Simulation summary

amorphous Si71La29 oxynitride with 28% N / HSE06 hybrid DFT (remark: a learned potential made the glass) / computed gap with tail states 4.599 eV
amorphous Al0.38Mg0.32La0.21Si0.09Ox / HSE06 hybrid DFT (remark: a learned potential made the glass) / computed gap with tail states 5.130 eV
amorphous Si0.44Ta0.32Y0.24Ox / HSE06 hybrid DFT (remark: a learned potential made the glass) / computed gap with tail states 5.139 eV
amorphous Si0.43Y0.34Al0.23Ox / r2SCAN meta-GGA (remark: a learned potential made the glass) / computed gap with tail states 4.754 eV
amorphous La0.62Al0.22Si0.16Ox / HSE06 hybrid DFT (remark: a learned potential made the glass) / computed gap with tail states 5.330 eV
non-crystalline Si-Al-Y-Mg-O-N (cation ratio Si:Al:Y:Mg = 54:25:11:10, N/(N+O) = 0.06) / r2SCAN meta-GGA (remark: a learned potential made the glass) / computed gap with tail states 4.096 eV
amorphous Si72Mg28 oxynitride with 21% N / HSE06 hybrid DFT (remark: a learned potential made the glass) / computed gap with tail states 4.756 eV
amorphous Al0.52Si0.27Mg0.13Ti0.08Ox / HSE06 hybrid DFT (remark: a learned potential made the glass) / computed gap with tail states 4.601 eV
amorphous silicon magnesium oxynitride (Si0.95Mg0.05O1.542N0.272) / HSE06 hybrid DFT (remark: a learned potential made the glass) / computed gap with tail states 4.548 eV
amorphous Si83Ta17 oxynitride with 5% N / HSE06 hybrid DFT (remark: a learned potential made the glass) / computed gap with tail states 4.062 eV
amorphous La0.43Si0.43Y0.14Ox / HSE06 hybrid DFT (remark: a learned potential made the glass) / computed gap with tail states 5.659 eV
amorphous silicon aluminum yttrium oxynitride (Si0.56Al0.25Y0.19O1.208N0.381) / r2SCAN meta-GGA (remark: a learned potential made the glass) / computed gap with tail states 3.804 eV
amorphous Si0.71Sc0.16Mg0.13Ox / r2SCAN meta-GGA (remark: a learned potential made the glass) / computed gap with tail states 4.379 eV
amorphous Mg0.61Si0.39Ox / HSE06 hybrid DFT (remark: a learned potential made the glass) / computed gap with tail states 5.237 eV
amorphous silicon lanthanum scandium oxynitride (Si0.63La0.27Sc0.1O1.32N0.33) / HSE06 hybrid DFT (remark: a learned potential made the glass) / computed gap with tail states 4.610 eV
amorphous silicon lanthanum oxynitride (Si0.59La0.41O1.24N0.37) / HSE06 hybrid DFT (remark: a learned potential made the glass) / computed gap with tail states 4.594 eV
amorphous silicon titanium oxynitride (Si0.91Ti0.09O1.66N0.226) / HSE06 hybrid DFT (remark: a learned potential made the glass) / computed gap with tail states 3.867 eV
amorphous Al66Y21Ta13 oxide / HSE06 hybrid DFT (remark: a learned potential made the glass) / computed gap with tail states 5.358 eV
amorphous Si0.58Y0.37Ti0.05Ox / HSE06 hybrid DFT (remark: a learned potential made the glass) / computed gap with tail states 4.964 eV
amorphous silicon aluminum titanium oxynitride (Si0.71Al0.22Ti0.07O1.519N0.247) / HSE06 hybrid DFT (remark: a learned potential made the glass) / computed gap with tail states 3.699 eV
amorphous Si0.69Y0.23La0.08Ox / HSE06 hybrid DFT (remark: a learned potential made the glass) / computed gap with tail states 5.735 eV
amorphous aluminum silicon lanthanum oxynitride (Al0.39Si0.39La0.22O0.956N0.493) / r2SCAN meta-GGA (remark: a learned potential made the glass) / computed gap with tail states 3.069 eV
amorphous silicon yttrium oxynitride (Si0.63Y0.37O1.531N0.189) / HSE06 hybrid DFT (remark: a learned potential made the glass) / computed gap with tail states 5.151 eV
amorphous Al0.5Si0.29La0.21Ox / HSE06 hybrid DFT (remark: a learned potential made the glass) / computed gap with tail states 5.632 eV